S/Mo(100) at a coverage of 7.6 atoms/nm², recoil ejection of Mo from the surface, Mo launched straight out along the surface normal, E_recoil = 8.432 eV, 9×Mo-Mo + 4×Mo-S bonds, 1.25 Å under the highest atom, A = 0.79 nm², T = 0 K, one run | r2SCAN molecular dynamics | local moment μ_Mo (within atomic spheres, t = 135.08 fs) 4.33 Bohr magnetons | local moment μ_Mo (within atomic spheres, t = 177.55 fs) 4.46 Bohr magnetons | local moment μ_Mo (within atomic spheres, t = 237 fs) 4.56 Bohr magnetons
MgO, Mg-site Rh, charge +2, spin 1/2, about D4h symmetry, nucleus: Mg with 6 O at 2.05 to 2.15 Å, 3.03 Å from the atom with the most spin, mean of 4 alike | PBEsol on HSE06 geometries | ²⁵Mg quadrupolar coupling constant C_Q -2.71 MHz | net spin within the atom's Voronoi cell 0.005 electrons